Computed values

monoclinic Cs3P7 (#8); r2SCAN+rVV10; formation energy ΔE_cp relative to the most competing phases: 42 meV per atom
orthorhombic Ra2OSe (#59); r2SCAN; formation energy ΔE_cp relative to the most competing phases: 19 meV per atom
tetragonal ferrosoferric oxide (Fe3O4) (#141); r2SCAN+U; formation energy ΔE_cp relative to the most competing phases: 16 meV per atom
cubic Pd2MnSn (#225); r2SCAN; formation energy ΔE_cp relative to the most competing phases: -5 meV per atom; electronic DOS g(E_F): 0.38 per eV per atom